Computed values

According to HSE06 on r²SCAN geometries, a Zn atom (bonded to 4 O; 3.40 Å from the defect) at an O vacancy holding one H (charge +1; as H on metal; the missing O was bonded to 1 In and 3 Zn; nearest metals In at 1.8 Å, Zn at 2.1 Å, Zn at 2.2 Å, Zn at 2.2 Å and In at 3.3 Å) in amorphous ternary oxide containing indium and zinc in a mole ratio of 1 to 3 (remark: such values missed their lab check; a learned potential made the glass) has an electric quadrupole interaction constant C_Q(⁶⁷Zn) of 15.7 MHz.

According to r²SCAN with semicore states, a Zn atom (bonded to 4 O at 1.89 to 2.05 Å) in amorphous ternary oxide containing gallium and zinc in a mole ratio of 1 to 2 (defect-free quenched configuration #5) (remark: such values missed their lab check; a learned potential made the glass) has an electric quadrupole interaction constant C_Q(⁶⁷Zn) of -22.2 MHz.

At the LAK on r²SCAN geometries level, a Zn atom (bonded to 4 O; 3.53 Å from the defect) at an O vacancy (charge 0; the missing O was bonded to 2 Ga and 1 Zn; nearest metals Ga at 1.6 Å, Ga at 1.8 Å, Zn at 2.5 Å, Zn at 3.0 Å and Zn at 3.4 Å) in amorphous Ga-Zn oxide (Ga:Zn = 1:5) (remark: such values missed their lab check; a learned potential made the glass) shows an electric quadrupole interaction constant C_Q(⁶⁷Zn) of -12.0 MHz.

According to r²SCAN with semicore states, a Zn atom (bonded to 5 O at 1.93 to 2.46 Å) in amorphous Ga-Zn oxide (Ga:Zn = 2:1) (defect-free, quenched sample 7) (remark: such values missed their lab check; a learned potential made the glass) has an electric quadrupole interaction constant C_Q(⁶⁷Zn) of -15.9 MHz.

According to LAK on r²SCAN geometries, a Zn atom (bonded to 4 O; 3.42 Å from the defect) at an O vacancy (charge +2; the missing O was bonded to 1 Ga and 3 Zn; nearest metals Zn at 2.2 Å, Zn at 2.3 Å, Zn at 2.3 Å, Ga at 2.7 Å and Zn at 3.2 Å) in a-In–Ga–Zn–O with cation ratio In:Ga:Zn = 1:1:2 (remark: such values missed their lab check; a learned potential made the glass) has an electric quadrupole interaction constant C_Q(⁶⁷Zn) of 22.2 MHz.

At the r²SCAN level, a Zn atom (bonded to 4 O; 3.66 Å from the defect) at an O vacancy holding two H (charge +2; as one H on metal and a hydroxyl; the missing O was bonded to 2 Ga and 1 Zn; nearest metals Ga at 1.5 Å, Zn at 2.4 Å, Ga at 2.5 Å, Zn at 3.1 Å and Zn at 3.3 Å) in amorphous ternary oxide containing gallium and zinc in a mole ratio of 1 to 1 (remark: such values missed their lab check; a learned potential made the glass) shows an electric quadrupole interaction constant C_Q(⁶⁷Zn) of 30.7 MHz and a quadrupolar asymmetry of 0.48.

At the LAK on r²SCAN geometries level, a Zn atom (bonded to 5 O at 1.95 to 2.33 Å) in amorphous ternary oxide containing indium and zinc in a mole ratio of 1 to 5 (defect-free quenched configuration #6) (remark: such values missed their lab check; a learned potential made the glass) shows an electric quadrupole interaction constant C_Q(⁶⁷Zn) of -16.1 MHz.

At the LAK on r²SCAN geometries level, a Zn atom (bonded to 4 O at 1.93 to 2.03 Å) (the lower in coupling of 2 such) in amorphous In-Ga-Zn oxide (In:Ga:Zn = 1:3:6) (defect-free, quenched sample 8) (remark: such values missed their lab check; a learned potential made the glass) shows an electric quadrupole interaction constant C_Q(⁶⁷Zn) of -19.4 MHz.

According to LAK on r²SCAN geometries, a Zn atom (bonded to 4 O at 1.96 to 2.06 Å) in a-In–Ga–Zn–O with cation ratio In:Ga:Zn = 5:1:6 (defect-free quenched configuration #6) (remark: such values missed their lab check; a learned potential made the glass) has an electric quadrupole interaction constant C_Q(⁶⁷Zn) of 21.1 MHz.

According to HSE06 on r²SCAN geometries, a Zn atom (bonded to 4 O; 3.34 Å from the defect) at an O vacancy holding two H (charge 0; as two H on metals; the missing O was bonded to 2 In and 2 Zn; nearest metals Zn at 1.9 Å, In at 2.4 Å, Zn at 2.6 Å, In at 2.8 Å and Zn at 3.0 Å) in amorphous ternary oxide containing indium and zinc in a mole ratio of 1 to 2 (remark: such values missed their lab check; a learned potential made the glass) has an electric quadrupole interaction constant C_Q(⁶⁷Zn) of -16.8 MHz.

At the LAK on r²SCAN geometries level, a Zn atom (bonded to 4 O; 3.72 Å from the defect) at an O vacancy holding two H (charge +2; as one H on metal and a hydroxyl; the missing O was bonded to 3 In and 1 Zn; nearest metals Zn at 1.8 Å, In at 2.2 Å, In at 2.3 Å, In at 2.8 Å and In at 3.0 Å) in amorphous ternary oxide containing indium and zinc in a mole ratio of 1 to 1 (remark: such values missed their lab check; a learned potential made the glass) shows an electric quadrupole interaction constant C_Q(⁶⁷Zn) of -26.5 MHz.

At the LAK on r²SCAN geometries level, a Zn atom (bonded to 5 O; 3.84 Å from the defect) at an O vacancy holding one H (charge +1; as H on metal; the missing O was bonded to 1 In, 1 Ga and 1 Zn; nearest metals Ga at 1.9 Å, Zn at 2.2 Å, Zn at 2.7 Å, In at 3.0 Å and Ga at 3.7 Å) in a-In–Ga–Zn–O with cation ratio In:Ga:Zn = 2:1:2 (remark: such values missed their lab check; a learned potential made the glass; the sign means little, as η is near 1) shows an electric quadrupole interaction constant C_Q(⁶⁷Zn) of -13.1 MHz.

At the r²SCAN level, a Zn atom (neighbours O at 1.93, 1.94, 1.98 and 2.43 Å; nearest metal Zn at 2.92 Å; 3.85 Å from the defect) at an O vacancy (charge +2; the missing O was bonded to 3 In and 1 Zn; nearest metals Zn at 2.1 Å, In at 2.2 Å, In at 2.4 Å, In at 2.6 Å and In at 3.5 Å) in a-In–Ga–Zn–O with cation ratio In:Ga:Zn = 2:1:3 (remark: such values missed their lab check; a learned potential made the glass; includes a lasting rearrangement of the glass) shows an electric quadrupole interaction constant C_Q(⁶⁷Zn) of 40.1 MHz and a quadrupolar asymmetry of 0.17.

According to HSE06 on r²SCAN geometries, a Zn atom (bonded to 4 O; 3.09 Å from the defect) at an O vacancy holding one H (charge -1; as H on metal; the missing O was bonded to 2 Ga and 2 Zn; nearest metals Ga at 1.8 Å, Zn at 2.2 Å, Ga at 2.4 Å, Zn at 3.3 Å and Ga at 3.6 Å) in a-In–Ga–Zn–O with cation ratio In:Ga:Zn = 1:3:2 (remark: such values missed their lab check; a learned potential made the glass; metals trap two of the electrons, and in HSE06 such forms are almost never as stable as charge +1) has an electric quadrupole interaction constant C_Q(⁶⁷Zn) of 22.6 MHz.

At the LAK on r²SCAN geometries level, a Zn atom (bonded to 5 O; 2.57 Å from the defect) at interstitial H (charge -1; as a hydroxyl; nearest metals Ga at 2.3 Å, Zn at 2.4 Å, Zn at 2.5 Å, Zn at 2.6 Å and In at 2.6 Å) in amorphous phase of InGaZnO4 (3 K/ps quench) (remark: such values missed their lab check; a learned potential made the glass; it may ionize in a larger cell; metals trap two of the electrons, and in HSE06 such forms are almost never as stable as charge +1) shows an electric quadrupole interaction constant C_Q(⁶⁷Zn) of -9.6 MHz.

According to r²SCAN, a Zn atom (bonded to 4 O and 1 H; to 4 O without the defect; 2.17 Å from the defect) at interstitial H (charge -1; as H on metal; nearest metals Zn at 1.9 Å, In at 1.9 Å, Zn at 2.2 Å, Zn at 2.5 Å and Zn at 3.2 Å) in a-In–Ga–Zn–O with cation ratio In:Ga:Zn = 1:1:4 (remark: such values missed their lab check; a learned potential made the glass; usually not the lowest form at this charge; includes a lasting rearrangement of the glass) has an electric quadrupole interaction constant C_Q(⁶⁷Zn) of -10.9 MHz and a quadrupolar asymmetry of 0.86.

According to HSE06 on r²SCAN geometries, a Zn atom (bonded to 5 O; 3.82 Å from the defect) at an O vacancy (charge 0; the missing O was bonded to 3 In and 1 Zn; nearest metals Zn at 1.8 Å, In at 1.8 Å, In at 2.5 Å, In at 2.7 Å and Zn at 3.8 Å) in amorphous In-Zn oxide (In:Zn = 2:1) (remark: such values missed their lab check; a learned potential made the glass) has an electric quadrupole interaction constant C_Q(⁶⁷Zn) of -19.4 MHz.

According to r²SCAN, a Zn atom (bonded to 4 O; 2.97 Å from the defect) at an O vacancy holding one H (charge -1; as H on metal; the missing O was bonded to 2 In and 2 Zn; nearest metals In at 1.7 Å, In at 2.0 Å, Zn at 2.3 Å, Zn at 2.9 Å and Ga at 3.6 Å) in amorphous In-Ga-Zn oxide (In:Ga:Zn = 5:1:3) (remark: such values missed their lab check; a learned potential made the glass; it may ionize in a larger cell; metals trap two of the electrons, and in HSE06 such forms are almost never as stable as charge +1) has an electric quadrupole interaction constant C_Q(⁶⁷Zn) of -24.6 MHz and a quadrupolar asymmetry of 0.54.

According to LAK on r²SCAN geometries, a Zn atom (bonded to 4 O and 1 H; to 4 O without the defect; 2.20 Å from the defect) at an O vacancy holding two H (charge 0; as two H on metals; the missing O was bonded to 2 Ga and 1 Zn; nearest metals Ga at 1.7 Å, Zn at 2.6 Å, Ga at 2.6 Å, Ga at 3.1 Å and Ga at 3.1 Å) in a-In–Ga–Zn–O with cation ratio In:Ga:Zn = 1:2:1 (remark: such values missed their lab check; a learned potential made the glass; includes a lasting rearrangement of the glass; the sign means little, as η is near 1) has an electric quadrupole interaction constant C_Q(⁶⁷Zn) of -34.0 MHz.

According to r²SCAN, a Zn atom (bonded to 4 O; 3.64 Å from the defect) at an O vacancy (charge 0; the missing O was bonded to 2 Ga and 1 Zn; nearest metals Ga at 1.5 Å, Ga at 1.6 Å, Zn at 2.2 Å, Zn at 3.6 Å and Zn at 3.6 Å) in a-In–Ga–Zn–O with cation ratio In:Ga:Zn = 1:4:1 (remark: such values missed their lab check; a learned potential made the glass) has an electric quadrupole interaction constant C_Q(⁶⁷Zn) of 41.6 MHz and a quadrupolar asymmetry of 0.71.

At the LAK on r²SCAN geometries level, a Zn atom (bonded to 4 O; 3.53 Å from the defect) at an O vacancy (charge 0; the missing O was bonded to 3 Ga; nearest metals Ga at 1.6 Å, Ga at 1.7 Å, Ga at 2.3 Å, Ga at 3.2 Å and Ga at 3.3 Å) in amorphous ternary oxide containing gallium and zinc in a mole ratio of 5 to 1 (remark: such values missed their lab check; a learned potential made the glass; includes a lasting rearrangement of the glass) shows an electric quadrupole interaction constant C_Q(⁶⁷Zn) of -24.0 MHz.